transition state for the gas-phase ligand-exchange reaction BCl3 + SiH2I2 → BCl2I + SiH2ClI, reaction path with 2S+1 = 1 by ωB97X-D3(BJ) → imaginary frequency ν‡ (absolute value) 126 cm^-1, q_Hirshfeld (first reactant fragment) -0.14 e
the gas-phase reaction GaF3(py) → GaF3 + pyridine, py: pyridine by PBE0-D3(BJ) (remark: this method missed its lab check) → ΔH_diss(298 K) of the bond 165.5 kJ/mol, ΔS_rxn at 298 K and 1 bar 150 J/(mol K)
AlI adsorbed on the Cu (111) facet by optB88-vdW//rev-vdW-DF2 (remark: the same calculation in rev-vdW-DF2 missed its lab check on binding energies) → adsorption Gibbs free energy ΔG_ads(T, p) at T = 200 °C and p = 10 Pa, harmonic approximation -0.97 eV, adsorption Gibbs free energy ΔG_ads(T, p) at T = 300 °C and p = 10 Pa, harmonic approximation -0.73 eV, adsorption Gibbs free energy ΔG_ads(T, p) at T = 400 °C and p = 10 Pa, harmonic approximation -0.49 eV
HF adsorbed on fluorinated hexagonal La2O3(0001), with 15.0 F per nm², not dissociated, surface concentration 0.83E14 cm-2 by r2SCAN+rVV10 (remark: one of several forms of this termination; the surface is metastable, as it has a lower form) → adsorption-induced deformation energy of the surface 0.19 eV, adsorbate distortion energy 0.07 eV, ΔE_int of the deformed adsorbate and slab -0.93 eV, ΔE_c,nl on adsorption (nonlocal dispersion term) -0.10 eV, ZPE change on adsorption 0.08 eV, highest normal-mode wavenumber of the adsorbate in the harmonic approximation 3077 cm^-1
Sb adatom on free-standing monolayer GaS by HSE06 (remark: such sites, shapes and spins missed their lab check) → net spin magnetic moment (q = +2) 1 μ_B, shortest Sb–S interatomic distance at charge +2 2.51 angstrom, vertical distance of Sb above the outermost atomic plane, charge +2 1.80 angstrom, atomic charge of Sb by Bader partitioning, total charge +2 1.04 e, net spin magnetic moment (q = +1) 2 μ_B, shortest Sb–S interatomic distance at charge +1 2.49 angstrom
a-SiO2 slab with 4.1 surface OH per nm², reaction O-H* + MoCp2H2 → O-MoH(C5H5)2* + H2 (MoCp2H2 = bis(cyclopentadienyl)dihydridomolybdenum) at a full inhibitor layer of bis(dimethylamino)dimethylsilane (bound by SiMe2(NMe2)2 + H* → SiC4H12N* + C2H7N; 2.1 per nm²), less one molecule per cell,, in-plane cell area 1.45 nm² by HSE06-D3(BJ)//r2SCAN+rVV10 (remark: not checked against measurements; a spectator ligand has slipped on or left its metal; includes a rearrangement of the surface; one patch of a glass that a learned potential made; the reference layer relaxed to a lower form; the slab has a lower form) → TS energy relative to separated reactants 1.90 eV, ΔE‡ (from the adsorbed state) 2.78 eV, TS energy on the inhibited surface relative to that on the uninhibited surface, each at its best site 1.65 eV
a-InGaZnO4 obtained at a quenching rate of 3 K ps⁻¹, O atom (bonded to 1 In, 1 Ga and 1 Zn; to 1 In, 2 Ga and 1 Zn without the defect; 3.69 Å from the defect) at interstitial H (charge -1; as H on metal; nearest metals Zn at 1.6 Å, In at 1.8 Å, In at 3.4 Å, In at 3.4 Å and Zn at 3.4 Å) by r2SCAN (remark: not checked against measurements; a learned potential made the glass; usually not the lowest form at this charge; includes a lasting rearrangement of the glass; without the cell's charged background, about 0.2 eV higher per unit of positive charge; with the core hole its sign may differ) → initial-state O 1s core-level shift (CLS) from the mean O binding energy in the defect-free film -0.46 eV, O 1s BE shift (initial state only, same atom, defective minus pristine) -0.57 eV
bilayer of a-Al2O3 on top of a-InGaZn4O7, O atom (bonded to 1 H at 0.98 Å and 2 Zn at 1.93 to 1.97 Å; bonded to the added H; 1.2 Å into the amorphous InGaZn4O7 from the interface) at Si on Zn's site with added H (charge +1; 2.6 Å into the amorphous InGaZn4O7 from the interface) in a stack by r2SCAN ΔSCF on HSE06 geometries (remark: atoms' shifts narrowly missed their lab check; one small model of the interface; includes a wider rearrangement of the stack) → change in the same atom's O 1s binding energy on introducing the defect 1.70 eV
a-InGaZnO (In:Ga:Zn = 2:1:3), In atom (with a share of the trapped electrons; neighbours O at 2.19, 2.31, 2.38 and 2.46 Å; nearest metal Zn at 3.14 Å; 3.68 Å from the defect) at interstitial H (charge -1; as a hydroxyl; nearest metals In at 2.5 Å, Zn at 2.7 Å, In at 2.8 Å, In at 2.8 Å and In at 3.1 Å) by r2SCAN (remark: such values missed their lab check, which had only other elements; a learned potential made the glass; it may ionize in a larger cell; metals trap two of the electrons, and in HSE06 such forms are almost never as stable as charge +1; includes a lasting rearrangement of the glass) → ¹¹⁵In quadrupolar coupling constant C_Q -160 MHz, quadrupole asymmetry parameter η 0.85
F diffusion into the Mo(110) surface, the most weakly bound atom of an adsorbed layer of 5.3 F atoms/nm² (3 per cell), with the others left on the surface, from its most stable site on the surface to that 2.15 to 4.3 Å deep by rev-vdW-DF2 + harmonic transition-state theory (remark: not checked against measurements; the saddle leads to a state with another adatom moved) → log10 of the rate coefficient in 1/s at 200 °C -50.5, log10 of the rate coefficient in 1/s at 300 °C -39.6, log10 of the rate coefficient in 1/s at 400 °C -31.9
Ga-doped layered hexagonal Al0.67Sc0.33N (16.7% of cation sites, layers held flat), epitaxial constraint: wurtzite-phase (0001), biaxial strain -1%, single quasirandom configuration, Al24Sc16Ga8N48 by r2SCAN+rVV10 → effective coordination number of Al 3.3, mean bond length of aluminum atoms 1.825 angstrom, effective coordination number of Sc 4.2, mean bond length of scandium atoms 2.029 angstrom, effective coordination number of Ga 3.1, mean bond length of gallium atoms 1.853 angstrom
cleavage of the Si–O bond in Si(CH3)2F-OSiH3, a molecular model of low-k organosilicate glass, by the HF2⁻ ion in water, plus 3 explicit H2O, etchant conc. 1 M, proceeding associatively by LC-ωPBE-D3(BJ)/SMD//B3LYP-D4 (remark: this method missed its lab check; the change with temperature is unreliable) → common logarithm of the transition-state theory (TST) rate per bond per second in 1 molar etchant at 80 °C 1.5
diamond-cubic Ge in Fd-3m, vacancy of Ge next to interstitial O, at the measured lattice, charge -1, spin 1/2, about Cs symmetry, nucleus: Ge with 3 Ge at 2.46 to 2.55 Å, 3.19 Å from the atom with the most spin by r2SCAN on HSE06 geometries (remark: probably depends on the cell's size; sensitive to the k-mesh) → spin-up minus spin-down electron count in the atom's Voronoi cell 0.166 electrons
electron-impact ion-pair formation from gas-phase HfCl3Br giving HfCl2Br⁺ and Cl⁻ by PBE0-D3(BJ)//ωB97X-D3(BJ) (remark: not checked against measurements) → thermodynamic threshold energy at 0 K 9.34 eV
the gas-phase dissociation ZrCl2Br → ZrCl2 + Br by PBE0-D3(BJ)//ωB97X-D3(BJ) (remark: not checked against measurements) → energy required to break the bond at T = 0 K 4.56 eV
second transition state in the aqueous cleavage of the Si-O bond of Si(CH3)2(OH)-OH (a cluster model of a low-k organosilicate) by HF2⁻, 3 further explicit waters, etchant at 1 mol/L, associative path; at this point: Si-O breaks by B3LYP-D4/C-PCM → internuclear distance of the scissile Si–O bond to the leaving group 2.325 angstrom, imaginary frequency (absolute value) 100 cm^-1